First-principles data

At the Meep, on r²SCAN+U with the gap of HSE06 level, LiCuO2 (P2_1/c) (gap: HSE06, wavelength: 261, period: 106, width: 32, height: 158) shows a wire-grid polarizer extinction ratio at 261 nm of 22.4 dB and a wire grid polarizer transmission (261 nm) of 48 %.